Calculated properties

[RPBE ΔSCF on r2SCAN+rVV10 geometries] pristine molybdenum (110) substrate, surface Mo atom (bonded to 10 Mo, and to O of the adsorbate; 0.1 Å above the adsorbate-free surface's top heavy atom; one of 2 alike) beside intact adsorbed butanal, coverage 0.89 per nm² (remark: its lab check passed, but had no case like this): Mo 3d5/2 core-level binding energy (CLBE, Fermi-level reference, aligned to one measured peak) = 227.84 eV, binding energy offset of the molybdenum 3d5/2 photoemission peak from the substrate's own peak = -0.05 eV
[optB88-vdW//rev-vdW-DF2] CH3NC(CH3)NCH2 adsorbed on CsCl-type RuSi(110) with Ru/Si termination (remark: the same calculation in rev-vdW-DF2 missed its lab check on binding energies): ΔG_ads (harmonic approximation, 200 °C, 10 Pa) = -0.90 eV, ΔG_ads (harmonic approximation, 300 °C, 10 Pa) = -0.59 eV, ΔG_ads (harmonic approximation, 400 °C, 10 Pa) = -0.28 eV
[DFT-HSE06] substitutional N at the O site in amorphous InGaZnO4, at an O site originally bonded to Ga at 1.91 Å, In at 2.14 Å, In at 2.26 Å, In at 2.33 Å (remark: a learned potential made the glass; not checked against measurements, and a related check on crystals missed; the RPA puts such levels lower in energy; one site in one model): (1+/1-) transition level below the conduction band = 1.15 eV
[optB88-vdW//rev-vdW-DF2] elementary step CH3CH2CHC* + * → CH3CHCHC* + H* on Al3Ti(110) with Al termination (remark: the same calculation in rev-vdW-DF2 missed its lab check): forward activation barrier from the adsorbed reactant = 1.22 eV
[optB86b-vdW] 4-layer stack of InSe in AbbA BaaB AbbA BaaB stacking, sites lettered from the bottom, anions in capitals (remark: not checked against measurements): in-plane lattice parameter a constrained to the monolayer value = 4.022 angstrom, binding energy per interface between layers = 18.50 meV/Å², ΔV (top vacuum − bottom vacuum) = 0.0 mV, out-of-plane polarization P_2D (positive upward) = 0.000 pC/m
[ωB97M-V/SMD//B3LYP-D4] the second intermediate in the aqueous cleavage of the Si-O bond of SiF3-OGe(OH)3 (a cluster model of SiGe's oxide) by F⁻, 3 further explicit waters, etchant at 1 mol/L, associative path; at this point: adduct: Si-O Wiberg bond order (bond to the leaving group) = 0.56, IAO charge on the central Si atom = 1.98 e, IAO-derived partial atomic charge on the O being displaced = -0.97 e
[r2SCAN+rVV10] interstitial H near the interface of amorphous HfO2 on monolayer WSe2, 0.4 Å into the monolayer WSe2 from interface 1, bonded to 1 O at charge +1, bonded to 1 Hf at charge -1, Fermi level at the VBM of monolayer WSe2, against H2 molecules (remark: one site in one model; its depth differs with its charge; not checked against measurements): formation energy for a defect charge of +1 = -0.43 eV, formation energy for a defect charge of -1 = 1.50 eV
[DFT-r2SCAN] monoclinic hafnium oxide [P21/c], silicon on the hafnium site complexed with fluorine on the oxygen site, charge +1, on the O site with 3 Hf at 2.04 to 2.14 Å: Bader charge of one O atom 1.9 Å from the defect center = -1.41 e, Bader charge of one O atom 2.0 Å from the defect center = -1.45 e, Bader charge of one O atom 2.1 Å from the defect center = -1.46 e, Bader charge of one O atom 2.3 Å from the defect center = -1.46 e, Bader charge of one O atom 2.6 Å from the defect center = -1.27 e, Bader charge of one O atom 3.0 Å from the defect center = -1.48 e
[LDA on r2SCAN+rVV10 geometries] 180° ferroelectric domain wall on (100) in tetragonal BaTiO3, at -0.5% biaxial strain across the polar axis (remark: not checked against measurements; may not be converged with the cell's length): barrier to domain-wall propagation by one step, whole wall moving together = 29.7 mJ/m²
[PW6B95-D3(BJ)//ωB97X-D3(BJ)] gas-phase reaction Ru(C2H5)Cp(CO)2 + HOSiH2OSiH2OH → Ru(OSiH2OSiH2OH)Cp(CO)2 + C2H6, second reactant: a molecular model of a pair of neighbouring silanols; surface modeled: silica (remark: not checked against measurements; a proton relay through the neighboring OH wasn't searched, and can be far lower; a lower saddle may exist): relative enthalpy ΔH of the singlet TS in step 1 of 2 at 298 K (separated reactants as zero) = 116.8 kJ/mol
[PBE0-D3(BJ)//ωB97X-D3(BJ)] gaseous NiCl2(NHMe2), name: dichloro(dimethylamine)nickel (remark: the singlet is spin-contaminated, so the true gap may differ much): relative electronic energy of the singlet (triplet = 0) = 0.40 eV
[transition-state theory on optB88-vdW//r2SCAN+rVV10] amorphous Si2N2O slab bearing NH2 (1.7 nm⁻²), OH (3.4 nm⁻²) and NH (3.4 nm⁻²), reaction N-H* + PH2(tBu) → N-PH(tBu)* + H2 (PH2(tBu) = (tert-butyl)phosphine), 1.18 nm² cell, gas at 10 Pa (remark: r2SCAN+rVV10 missed its lab check on sticking probabilities; its edge-sharing tetrahedra may be unusually reactive; one patch of a glass that a learned potential made; the slab has a lower form; with estimated vibrations): log10 of the net rate per site in s⁻¹ at 150 °C, for this reaction in the absence of competing ones = -20.3, log10 of the net rate per site in s⁻¹ at 250 °C, for this reaction in the absence of competing ones = -16.5, log10 of the net rate per site in s⁻¹ at 350 °C, for this reaction in the absence of competing ones = -13.9, log10 of the net rate per site in s⁻¹ at 450 °C, for this reaction in the absence of competing ones = -12.0